## F-43m AlSb with [C_Sb] = 1.1×10²¹ cm⁻³ (6.25% of Sb sites), periodic array of neutral dopants, at the undoped r2SCAN+rVV10 lattice, no spin-orbit coupling
LAK on r²SCAN geometries results
remark: the same calculation in HSE06 missed its lab check
optical effective mass of holes m*_opt: 0.453 m₀
ħω_p: 1.80 eV

## F-43m BP with [Be_B] = 1.3×10²¹ cm⁻³ (3.12% of B sites), periodic array of neutral dopants, at the undoped r2SCAN lattice, no spin-orbit coupling
DFT (r2SCAN) results
remark: the same calculation in HSE06 missed its lab check
optical effective mass of holes m*_opt: 0.425 m₀
ħω_p: 2.08 eV